First-principles data

* orthorhombic HgZn2SSe2(0 1 0) slab in Imm2, 4.0 Å thick: HSE06 conduction band minimum below the vacuum level 3.48 eV
* orthorhombic Zn2ZrGe2(0 0 1) slab in Cmcm, 7.6 Å thick: r2SCAN+SOC work function φ 4.64 eV
* orthorhombic Sr3PtAl2InSn2 in Amm2: MACE-MPA-0 (machine-learned potential) formation energy -0.58 eV per atom
* monoclinic Sn5Te6(1 1 0) slab in C2/m, 18.6 Å thick: PBEsol work function φ 4.64 eV
* TiGeO4 in P21212, Ga substituting for Ge, 1 in 8: HSE06 (remark: doubtful: it includes the strain energy of another functional's geometry) substitution energy E_sub 2.20 eV
* ScSbSe3 in R3m, sheet, 1 layer: r2SCAN+rVV10 cleaving energy 0.36 J/m2
* triclinic Al7P4As3 in P1, As(P)^× defect (site 1 of 2), 28-atom supercell: HSE06 avg. 1NN radial relaxation around the defect (+ outward, − inward) 0.061 Å, largest displacement of a host atom 0.065 Å
* trigonal HfCoAl in P31m, V(Co)^× defect (6-fold site), 27-atom supercell: r2SCAN+rVV10 electronic DOS in a window of about ±0.4 eV centered on the Fermi energy 0.631 states/eV per atom
* orthorhombic Cs2AgVS4(0 1 0) slab in Fddd, 7.0 Å thick: LDA conduction band minimum below the vacuum level 3.08 eV
* rhombohedral In5GaN6 in R3, V(In)^× defect (site 1 of 3), 24-atom supercell: r2SCAN net spin magnetic moment per cell 3.001 μB, maximum site-projected spin moment 0.591 μB
* SrRhZn, (100) film, about 9 Å thick (on the ordered crystal's own axes), with Cu for the outermost Rh: r2SCAN computed energy gap 0.00 eV
* cubic TiTaW2(1 1 0) slab in F-43m, 11.2 Å thick: N12 electronic DOS in a window of about ±0.2 eV centered on the Fermi energy 1.184 states/eV per atom
* Rh2Co in P-3m1, (10-10) surface, 4.6 Å film: r2SCAN electronic DOS in a window of about ±0.2 eV centered on the Fermi energy 1.086 states/eV per atom, spin polarisation in the vicinity of the Fermi level -20.54 %, maximum site-projected spin moment 2.201 μB
* M-type GdTaO4 in C2/c, Ti substituting for Ta, 1 in 4: PBEsol substitution energy E_sub 2.14 eV
* rhombohedral CdInPSe(11-20) slab in R3m, 10.5 Å thick: EV93 conduction band minimum below the vacuum level 3.65 eV
* trigonal NbW2S3Se3 in P3m1: r2SCAN+D3(BJ) cell length a 3.285 Å, cell length c 18.88 Å
* Y6In2NO in Fm-3m, neutral O vacancy, 40-atom cell, from the pure elements: PBEsol E_form 6.80 eV
* orthorhombic PtAu3(1 1 0) slab in Pmmm, 7.0 Å thick: TM (remark: doubtful: it includes the strain energy of another functional's geometry) surface energy σ 1.42 J/m2
* orthorhombic lead dioxide in Pnnm: SCAN+rVV10 (remark: doubtful: it includes the strain energy of another functional's geometry) formation energy -0.97 eV per atom; vs observed: PbO2 (plattnerite, P42/mnm): formation enthalpy -277.4 kJ/mol (298.15 K)
* orthorhombic Ti3Ir2NiInAl2 in Amm2, V(Ti)^× defect (site 2 of 2), 27-atom simulation cell, with respect to the elemental phases: r2SCAN+rVV10 E_form 3.40 eV
* orthorhombic Y2Cu2Ga in Cmmm: PBEsol Debye temperature (elastic) 263.1 K
* cubic ZrAuCu4 in F-43m: WC electronic DOS in a window of about ±0.4 eV centered on the Fermi energy 0.449 states/eV per atom
* trigonal PdPtGe(11-20) slab in P3m1, 6.1 Å thick: PBEsol computed energy gap 0.00 eV
* MgAuIn in F-43m, (110) surface, 9.1 Å film: r2SCAN mean nearest-neighbour distance 2.734 Å, slab thickness d between the centres of the outermost atoms 7.075 Å, minimum distance between any two atoms 2.708 Å